First-principles data

At the HSE06 + Boltzmann transport with a constant relaxation time level, Heusler Ni2ZrIn (Fm-3m) (r2SCAN structure) (remark: the same calculation in r2SCAN missed its lab check on Hall coefficients for a constant mean free path; the mean Hall coefficient's sign depends on the scattering that is assumed) shows an ordinary Hall coefficient for ωcτ ≪ 1 at 295 K (RH < 0 for electrons) of 0.640 ×10⁻¹⁰ m³/C.
At the r2SCAN + spin-orbit coupling + Boltzmann transport with a constant mean free path level, CaPd2P2 (I4/mmm) (DFT-r2SCAN optimised crystal structure) (remark: the same calculation in r2SCAN missed its lab check; the mean Hall coefficient's sign depends on the scattering that is assumed) shows an ordinary Hall coefficient R0 at 295 K in a weak field parallel to a (negative for electron-like carriers) of 0.020 ×10⁻¹⁰ m³/C, an ordinary Hall coefficient R0 in the low-field limit (T = 295 K, H ∥ c, negative for electrons) of 0.448 ×10⁻¹⁰ m³/C and a direction-averaged ordinary low-field Hall coefficient RH at 295 K (negative for electrons) of 0.163 ×10⁻¹⁰ m³/C.
At the HSE06 + Boltzmann transport with a constant relaxation time level, Ba2PdP3 (P21/c) (r2SCAN structure, axes a < b < c) (remark: the same calculation in r2SCAN missed its lab check on Hall coefficients for a constant mean free path; without dispersion, so weakly bound layers or chains may lie too far apart; a component's sign depends on the scattering that is assumed; so anisotropic that a polycrystal's value can lie far from the mean) shows a direction-averaged ordinary low-field Hall coefficient RH at 295 K (negative for electrons) of 12.9 ×10⁻¹⁰ m³/C.
At the r2SCAN + Boltzmann transport with a constant mean free path level, jacutingaite (HgPt2Se3) (DFT-r2SCAN optimised crystal structure) (remark: this method missed its lab check; the bands' parts of the mean Hall coefficient nearly cancel, so unequal scattering could change even its sign) shows an ordinary Hall coefficient R0 at 295 K in a weak field parallel to a (negative for electron-like carriers) of -14.9 ×10⁻¹⁰ m³/C, an ordinary Hall coefficient R0 in the low-field limit (T = 295 K, H ∥ c, negative for electrons) of -35.5 ×10⁻¹⁰ m³/C and a direction-averaged ordinary low-field Hall coefficient RH at 295 K (negative for electrons) of -21.7 ×10⁻¹⁰ m³/C.